wurtz-stannite Cu2CdSiSe4, +2% uniaxial strain along [100], other dimensions held | DD-PBE0 | calculated band gap 1.23 eV
Sc2O2IBr (C2/m) | HSE06+D3(BJ) | effective mass of electrons 1.77 mₑ
Au1 In3 Sb4 (I-42m) | PET-OMAD-S (machine-learned potential) | volume per atom 33.0 A^3/atom
zinc-blende BeS (F-43m), -0.75% biaxial strain in the (110) plane | SevenNet-0+D3(BJ) (machine-learned potential) | energy difference ΔE with respect to the unstrained lattice 0.958 meV per atom | ⟨σ_∥⟩ (tension positive) -1.472 GPa